Simulation summary

LaAuSn [F-43m] by MS2 => volume 27.4 Å^3/atom
ordered Ge₀.₂₅Si₀.₇₅ [Pmmn], +3% biaxial strain parallel to (001) by MN12-SX => theoretical minimum direct band gap 0.820 eV